Calculated properties

Q: What does HSE12s give for Ti4O5 (I4/m) (uniaxial strain ∥ [001]: +3%)?
A: The density of states within about 0.2 eV of the Fermi energy is 0.175 states/eV per atom, the total energy per atom referenced to zero strain is 12.11 meV per atom and the tension-positive uniaxial stress is 12.90 GPa.

Task: estimate the vdW-DF-cx result for ZnMn2CrO6 (R3) (remark: doubtful: the average over energy may be far from the value at the Fermi level itself, and can even change the other way).
Answer: density of states within about 0.2 eV of the Fermi energy 0.261 states/eV per atom and spin polarisation in the vicinity of the Fermi level 94.21 %